Calculated properties

Task: estimate the DFT-PBEsol result for cadmium replacing manganese (Cd_Mn) (site 1 of 2) in hausmannite (manganese(II,III) oxide) (sublattice concentration 1/12).
Answer: lattice constant a 5.702 Å, unit-cell parameter c 9.504 Å, average of the 4 shortest interatomic distances from the doping site 2.143 Å and change in average atomic volume 2.652 %

Task: estimate the DFT-PBEsol result for a two-dimensional (2D) nanosheet of Ge2SeS.
Answer: E_vac − E_CBM 3.7 eV

Q: What does DFT-PBE give for a (10-10)-oriented surface of delafossite CoPdO2 (5.8 Å slab)?
A: The electronic density of states near the Fermi level (within about 0.2 eV) is 0.747 states/eV per atom.

Task: estimate the DFT-PBEsol result for the (10-10) surface of CaMg2 in P63/mmc (16.1 Å film).
Answer: electronic density of states near the Fermi level (within about 0.2 eV) 0.756 states/eV per atom

Task: estimate the optB88-vdW result for a (010)-oriented surface of PdTiSi2 in Pmc2_1 (9.5 Å slab).
Answer: work function 4.8 eV

Q: What does DFT-PBE give for Rb2CaZnBr6 in Fm-3m?
A: The calculated band gap is 2.6 eV.

Q: What does MACE-MPA-0 (machine-learned potential) give for a neutral missing sulfur atom (v_S) (next to 1 Mo and 2 Ti) in ReMo2TiS8 in Pmm2 (24-atom supercell, referenced to the pure elements) (remark: doubtful: it includes the strain energy of another functional's geometry)?
A: The defect formation energy is 1.8 eV.

Task: estimate the DFT-PBEsol result for the (101) surface of Ba3In2O6 in I4/mmm (4.1 Å film).
Answer: mean NN distance 2.227 Å, geometric slab thickness excluding atomic radii 3.494 Å and shortest interatomic distance 2.076 Å

Task: estimate the optB88-vdW result for In2AsP in P-4m2.
Answer: calculated band gap 0.0 eV

Q: What does PW91 give for the (001) surface of W2MoSi6 in C222 (13.2 Å film)?
A: The work function is 4.3 eV.

Task: estimate the DFT-PBE result for B substituting for C in HfMoC in P3m1 (1 in 9).
Answer: lattice constant a 3.140 Å, unit-cell parameter c 5.011 Å, average of the 6 shortest interatomic distances from the doping site 2.253 Å and change in average atomic volume 0.489 %

Q: What does revPBE+D3(BJ) give for a (100)-oriented surface of AlGaInN3 in P2_1 (9.8 Å slab)?
A: The calculated direct band gap is 1.561 eV.